[r²SCAN+rVV10] face-centered cubic gold(111)/hexagonal vanadium aluminum carbide (0001) junction: work of separation per unit area = 4.44 J m-2, minimum distance across the interface d_min = 2.75 angstrom, contact potential difference Φ(Au) − Φ(V2AlC) = 0.386 eV
[r²SCAN+rVV10 with HSE06 band edges] cubic zinc telluride (110)/cubic lead sulfide (110), lattice match 3: barrier height for holes going from ZnTe to PbS = -0.0210 eV, barrier height for electrons going from PbS to ZnTe = 1.57 eV
[r²SCAN+rVV10] trigonal lanthanum oxide (01-11)/tetragonal lanthanum oxyfluoride (101) junction, lattice match 2: work of separation per unit area = 1.20 J m-2, minimum distance across the interface d_min = 2.41 angstrom, interface dipole potential = -0.838 eV
[r²SCAN+rVV10] cubic gallium antimonide (110)/cubic germanium telluride (100) junction, lattice match 2: work of separation per unit area = 0.571 J m-2, minimum distance across the interface d_min = 2.72 angstrom, interface dipole potential = 0.220 eV
[r²SCAN] Ir15Ta3Er2 (P4/mmm): ρ = 20.41 g/cm³, decomposition energy (negative if stable) = 36 meV per atom, density of states at the Fermi level = 0.53 per eV per atom
[HSE06+SOC] In0.3125Ga0.6875As/In0.375Al0.3125Ga0.3125As on In0.25Al0.75As(001): barrier height for electrons going from In0.3125Ga0.6875As to In0.375Al0.3125Ga0.3125As = 0.311 eV, barrier height for holes going from In0.3125Ga0.6875As to In0.375Al0.3125Ga0.3125As = 0.168 eV, calculated band gap Eg of In0.3125Ga0.6875As = 0.801 eV, calculated band gap Eg of In0.375Al0.3125Ga0.3125As = 1.28 eV
[HSE06+SOC] junction between AlGaN (Al content 68.75%) and aluminum nitride (substrate: AlN(10−10)): barrier height for electrons going from Al0.6875Ga0.3125N to AlN = 0.481 eV, calculated band gap Eg of Al0.6875Ga0.3125N = 4.86 eV, calculated band gap Eg of AlN = 5.64 eV
[r²SCAN+rVV10] BiSc3 (Pm-3m): ρ = 6.04 g/cm³, decomposition energy (negative if stable) = 85 meV per atom, cohesive energy per atom = 4.22 eV per atom, density of states at the Fermi level = 0.70 per eV per atom
[r²SCAN+rVV10 with HSE06 band edges] Pn-3m Cu2O(111) on Fd-3m ZnGa2O4(111), fit 2: barrier height for holes going from Cu2O to ZnGa2O4 = 1.48 eV, barrier height for electrons going from ZnGa2O4 to Cu2O = -0.987 eV
[r²SCAN+rVV10 with HSE06 band edges] cubic cadmium sulfide (100)/cubic copper(I) iodide (100), lattice match 2: barrier height for holes going from CdS to CuI = -1.56 eV, barrier height for electrons going from CuI to CdS = -2.00 eV
[r²SCAN+rVV10 with HSE06 band edges] tetragonal scandium vanadate (100)/tetragonal tin dioxide (110): barrier height for holes going from ScVO4 to SnO2 = -0.151 eV, barrier height for electrons going from SnO2 to ScVO4 = 1.14 eV
[r²SCAN+rVV10] hexagonal thulium(10-10)/cubic calcium sulfide (100) junction (remark: this method failed a lab check: work of separation): work of separation per unit area = 0.852 J m-2